r²SCAN+rVV10 predicts that I-42m Cu2ZnSiTe4(110) on Fm-3m Cs2PtCl6(110) has an ideal work of separation (W_sep) of 0.24 J/m^2, a smallest cross-interface atomic separation of 2.20 angstrom and an interface dipole potential step ΔV of -0.20 eV. r²SCAN+rVV10 with HSE06 band edges predicts that Pnma NiSi(001) on Fm-3m SrSe(100) (remark: this method failed a lab check: a barrier's change between two metals on one substrate) has an n-type Schottky barrier of 0.69 eV and a p-type Schottky barrier of 2.25 eV. r²SCAN+rVV10 with HSE06 band edges gives the 2D heterostructure BiClTe/GaS (remark: this method failed a lab check: barrier for holes) a valence band step from BiClTe to GaS of -0.860 eV. a dielectric-dependent hybrid with spin–orbit coupling gives PbTiO3/CaHf0.25Sn0.75O3 on SrTiO3(001) a valence band step from CaHf₀.₂₅Sn₀.₇₅O₃ to PbTiO₃ of 1.790 eV, a theoretical energy gap of PbTiO₃ of 2.410 eV and a theoretical energy gap of CaHf₀.₂₅Sn₀.₇₅O₃ of 5.874 eV. r²SCAN with HSE06 band edges predicts that Ir2P on Ge(111) (remark: this method failed its lab check) has an n-type Schottky barrier of 0.54 eV and a p-type Schottky barrier of 0.11 eV. HSE06 with spin–orbit coupling predicts that In0.1875Al0.8125Sb/InAs on GaSb(001) has a conduction band step from In₀.₁₈₇₅Al₀.₈₁₂₅Sb to InAs of -1.385 eV, a valence band step from InAs to In₀.₁₈₇₅Al₀.₈₁₂₅Sb of 0.341 eV, a theoretical energy gap of In₀.₁₈₇₅Al₀.₈₁₂₅Sb of 1.307 eV and a theoretical energy gap of InAs of 0.263 eV. r²SCAN+rVV10 gives a Bi(011̄2)/SrSiO₃(101̄) junction a smallest cross-interface atomic separation of 2.40 angstrom and an interface dipole potential step ΔV of 0.21 eV. r²SCAN+rVV10 predicts that Cmc21 Gd3GaO6(110) on R-3m KHoS2(0001) has an ideal work of separation (W_sep) of 0.75 J/m^2, a smallest cross-interface atomic separation of 2.49 angstrom and an interface dipole potential step ΔV of 1.56 eV.